DFT results

Ca-Hg-Ga compound Ca3Hg2Ga (No. 123) / DFT-r2SCAN / density of states within about 0.2 eV of the Fermi level 0.451 states/eV per atom